Calculated properties

At the HSE level, silver pyrosilicate (Ag₆Si₂O₇) (C2/m) shows a calculated band gap of 1.46 eV.
At the HSE level, NiPdAuZn₃ (I4/mmm) (ε_biax = -1.5% in the (110) plane) shows a calculated band gap of 0.00 eV.
According to DD-r2SCANH, Sr₂LuIn₃O₈ (R-3m) has a calculated band gap of 4.66 eV.
At the PBEsol+SOC level, Ni₃CuO (Pm-3m) shows a calculated band gap of 0.00 eV.
At the HSEsol level, Ba5Sn (P4/mmm) (on the lattice of Ba5Ga) shows a calculated band gap of 0.00 eV.
According to r²SCAN, M'-lutetium tantalate (P2/c) has a calculated band gap of 4.55 eV.
At the PBEsol+DMFT level, Co4AgNi (P-6m2) shows a calculated band gap of 0.00 eV.
At the optB88-vdW level, Ba₂Ag₂ZrSe₄S (Cm) (remark: doubtful: so small a gap may close between the k-points) shows a calculated band gap of 0.07 eV.
At the HSE03 level, V₆CoPd (Pm-3) shows a calculated band gap of 0.00 eV.
At the PBEsol+D3 level, magnesium indium selenide (MgIn₂Se₄) (I422) (pressurized to 4 GPa) shows a calculated band gap of 0.00 eV.
At the HSE level, Ti₃Pt₂NiGe₃ (P3m1) shows a calculated band gap of 1.20 eV.
At the optB88-vdW level, Ba₃Au₂Zn₂P₄ (P-3m1) (ε_biax = -1% in the (0001) plane) shows a calculated band gap of 0.00 eV.